Simulation summary

Within HSE06 at r2SCAN's lattice, a pair made of a substitutional N impurity at the O site and a substitutional Si impurity at the Y site in cubic Y2O3 (Ia-3) (charge state -2, C1 symmetry) is found to have a length of the defect's Si-N bond of 1.714 Å.

A pair made of a substitutional Si impurity at the B site and a missing B atom in c-BN (charge state -2, Cs symmetry) was studied in RPBE at r2SCAN's lattice, where its shortest Si–N bond length at the defect equals 1.608 Å.